CaCl$_{6}$CsSb (space group P312, trigonal) was studied in PBEsol+D3(BJ), where its average electronic part of the relative permittivity equals 2.841, its n$_{∞}$ (orientational average) equals 1.685 and its refractive index difference n$_{e}$ − n$_{o}$ equals -0.120.

At$_{2}$HSc (space group P6$_{3}$/mmc, hexagonal) (in the unit cell of YHAt$_{2}$) was studied in LDA (VWN), where its calculated smallest direct gap equals 1.633 eV.

BaB2C2 (space group I4/mcm) was studied in PET-OMAD-S (machine-learned potential), where its cell volume per atom equals 13.0 Å³ per atom.

Within hybrid DFT (HSE06), Be$_{4}$KLi$_{2}$NaP$_{4}$ (space group C2/m, monoclinic) is found to have a cell volume per atom of 16.3 Å³ per atom.

Within DFT (r2SCAN), cobalt (Co) (space group R$\bar{3}$m, rhombohedral) is found to have a lowest optical-branch frequency at the BZ center (negative for an imaginary mode) of 107.1 cm-1.

Within hybrid DFT (HSE06), SeZr$_{2}$ (space group P6$_{3}$/mmc, hexagonal) ((11$\bar{2}$0) in-plane biaxial strain of +1.5%, no out-of-plane cell relaxation) is found to have a lowest optical-branch frequency at the BZ center (negative for an imaginary mode) of 84.04 cm-1.

Within DFT (r2SCAN), calcium metavanadate (CaV$_{2}$O$_{6}$) (space group C2/m, monoclinic) is found to have a cell volume per atom of 14.2 Å³ per atom.

Within DFT (r2SCAN), Rb2WOCl5 (space group I4mm) (+0.75% uniaxial strain along [001]) is found to have a cell volume per atom of 27.1 Å³ per atom.